WC run on ZrPt4Hg3Au intermetallic (#42) (remark: doubtful: it includes the strain energy of another functional's geometry) finished: mixing energy relative to ZrPt4Au4 and ZrPt4Hg4 in the I4/mmm structure = 1.594 meV/atom
HSEsol run on RhSb3S8 (#166) finished: computed band-gap energy = 0.00 eV
DFT (PBEsol) run on Ni6In2C (Fm-3m) finished: Poisson's ratio (Voigt–Reuss–Hill average) = 0.363, longitudinal sound velocity v_l (polycrystalline) = 5.261 km/s, polycrystalline shear wave velocity = 2.436 km/s, Debye temperature Θ_D from the average sound velocity = 360.1 K
HSE06 hybrid DFT run on SrAuZn2Sn intermetallic (#107) finished: DOS near E_F (about ±0.4 eV) = 0.316 states/eV per atom, polycrystalline shear modulus in the Voigt-Reuss-Hill approximation = 22.83 GPa, Hill Young's modulus E_H = 60.72 GPa, second-order elastic constant C11 = 107.6 GPa, second-order elastic constant C12 = 18.33 GPa, second-order elastic constant C13 = 48.70 GPa
vdW-DF2 run on ReTe2 (Pa-3), (001) surface, 13.1 Å film finished: work function Φ = 4.66 eV
DFT-LDA run on Ta2MoFe intermetallic (#225), (110) surface plane, 8.8 Å thick layer finished: work function Φ = 4.85 eV
r2SCAN meta-GGA run on LaNi2Ga intermetallic, slab model of the (10-10) surface, ~11 Å thick, indexed on the ordered crystal's axes (remark: doubtful) finished: DOS near E_F (about ±0.2 eV) = 0.666 states/eV per atom
r2SCAN meta-GGA run on Hf2ZrTaFe8 intermetallic (#156), neutral antisite Fe on the Hf sublattice (Fe_Hf) (next to 12 Fe, 3 Hf and 1 Zr), pure-element reservoirs, 36-atom supercell finished: formation enthalpy = 0.82 eV
HISS run on NaKTeBr6 (#149) finished: electron band mass = 1.33 m_e
PET-OMAD-S (machine-learned potential) run on TiIrAu (C2/m), (100) surface, 4.4 Å film finished: γ_surf = 1.89 J/m2
HSE06 hybrid DFT run on In4AlP2Sb3 (Imm2), (010) surface, 8.8 Å film finished: ionization potential = 4.85 eV
DFT (PBEsol) run on Ni2Co2Ce3LaN2 (#69) finished: heat of formation = -0.56 eV atom⁻¹
WC run on GdP, (001) film, about 8 Å thick, with La for the outermost Gd finished: maximum local spin moment = 6.952 Bohr magnetons
HSE06 hybrid DFT run on V2Pd5 intermetallic (#15), (001) surface plane, 10.5 Å thick layer (remark: doubtful) finished: work function Φ = 4.21 eV
DFT-LDA run on copper antimonide Cu8Sb, slab model of the (110) surface, approximately 11 Å thick finished: work function Φ = 4.59 eV
DFT (PBEsol) run on Sn4As3S (#65), Fe substitutional on Sn (Fe_Sn) (next to 5 As and 1 S), substitution level 1/16 finished: DOS near E_F (about ±0.4 eV) = 0.409 states/eV per atom, spin polarisation of the electronic states near the Fermi level = -7.00 %, total spin moment m_s of the cell = 0.874 Bohr magnetons, maximum local spin moment = 1.028 Bohr magnetons
r2SCAN meta-GGA run on manganese diantimonide(111) slab (#205), 7.5 Å thick layer finished: total magnetic moment per atom = 1.13 μB per atom
MACE-MPA-0 (machine-learned potential) run on magnesium mercury zinc selenide MgHg2Zn2Se5 (#119), (100) surface plane, 4.2 Å thick layer finished: γ_surf = 0.19 J/m2
r²SCAN+SOC run on BaMgAu intermetallic (#129) finished: mean atomic volume = 29.8 Å³ per atom
TASK run on potassium hafnium oxide KHfO3 (#12) (remark: doubtful) finished: electron band mass = 3.02 m_e
HSE06 hybrid DFT run on AlZnPS, slab model of the (11-20) surface, thickness ≈ 13 Å, indices referred to the ordered cell, Sb substituted for the outermost P finished: computed E_g^dir = 2.416 eV
HISS run on magnesium cadmium sulfide MgCdS2, slab model of the (010) surface, ≈13 Å thick, Mg → Sn substitution at the outermost Mg sites finished: ionization potential = 4.27 eV
SCAN run on Fe2La2GeSi (#99), neutral Fe vacancy defect (Vac_Fe), pure-element reservoirs, 24-atom supercell (remark: doubtful: it includes the strain energy of another functional's geometry) finished: formation enthalpy = 0.79 eV
r²SCAN+D3(BJ) run on Sc8CN3S3 (#166), neutral N vacancy defect (Vac_N), 30-site supercell finished: DOS near E_F (about ±0.4 eV) = 0.387 states/eV per atom
r²SCAN-L run on VTiPb3SrO8 (#38) finished: total magnetic moment per atom = 0.07 μB per atom
DFT (PBEsol) run on TiTaRuAl5 intermetallic (#123), neutral Ru vacancy defect (Vac_Ru), pure-element reservoirs, 32-atom supercell finished: formation enthalpy = 1.26 eV
MACE-MPA-0 (machine-learned potential) run on Hf5In2 intermetallic (#2), Ga substitutional on In (Ga_In), substitution level 1/8 finished: substitutional energy = -0.33 eV
r2SCAN meta-GGA run on chromium palladium nitride Cr3PdN (#221), O substitutional on N (O_N), O doping level: 12.5% (remark: not the ground state; doubtful: this method may have relaxed the cell to another structure than the given one) finished: DOS near E_F (about ±0.4 eV) = 1.087 states/eV per atom
OFR2 run on MgAg3Ga3 (R-3), (0001) surface, 10.4 Å film (remark: doubtful: it includes the strain energy of another functional's geometry) finished: γ_surf = 1.00 J/m2
HISS+SOC run on Sr2RhAuC (P4/mmm) finished: DOS near E_F (about ±0.4 eV) = 0.274 states/eV per atom
HSE06 hybrid DFT run on tin germanide SnGe5 (#8) finished: computed max. energy gap near E_F = 0.272 eV, computed energy of the lowest unoccupied state relative to the highest occupied state = 0.272 eV
r²SCAN+D3(BJ) run on Zr4MoIn3 intermetallic (#123) finished: DOS near E_F (about ±0.4 eV) = 0.601 states/eV per atom